Calculated properties

We ran PBEsol on NaAgSe (space group F-43m, #216) and found that its minimum optical phonon frequency ω_min at the Γ point (imaginary modes negative) is 85.33 cm^-1. We ran HSE06 on MgPt6Al (space group P4/mmm, #123) and found that its minimum optical phonon frequency ω_min at the Γ point (imaginary modes negative) is 75.56 cm^-1. When Ti6Al3C2N (space group Cm, #8) is calculated with r2SCAN, the volume is 13.6 Å3/atom. When RbBeCl3 (space group Cmc2_1, #36) is calculated with HSE06, the calculated energy band gap is 6.70 eV.